According to HISS, V_O with 2 added H near the a-HfO$_{2}$/a-SiO$_{2}$ interface (depth in a-HfO$_{2}$ = 1.2 Å, relative to interface 1) (remark: one site in one model; a metastable level in HSE06; a nearby site is lower; a lower state of another sort isn't counted; the same calculation in HSE06 missed its lab check) has a thermodynamic charge-state transition energy (+2/+1) measured from the valence band top of amorphous HfO$_{2}$ of 5.23 eV and a thermodynamic charge-state transition energy (+1/0) measured from the valence band top of amorphous HfO$_{2}$ of 2.67 eV.

At the HISS level, O interstitial near the amorphous HfO$_{2}$/amorphous Al$_{2}$O$_{3}$ interface (0.9 Å from interface 2 in a-Al$_{2}$O$_{3}$, bonded to 2 O for q = +2 and to 2 Al + 2 Hf for q = -2) (remark: one site in one model; a metastable level in HSE06; the glass itself may hold the carrier; the defect moves or rebonds away from this site; not converged with the cell's size; its depth differs with its charge; the same calculation in HSE06 missed its lab check) shows a thermodynamic charge-state transition energy (+1/0) measured from the valence band top of amorphous HfO$_{2}$ of 0.78 eV.